Calculated properties

r2SCAN predicts that hafnium diffusion along the coincidence-site-lattice interface between copper (111) and nitrogen-terminated TiN(111) (domain-matched at 4:3 surface unit cells, 30° twist, TiN carrying strains of -2.4% and -2.4%) (remark: this method missed its lab check; an idealized interface) has a migration barrier of the pair of substitutional Hf and a vacancy on Cu sites (along [-101]) of 3.80 eV and a migration barrier of the pair of substitutional Hf and a vacancy on Cu sites (along [1-21]) of 3.80 eV.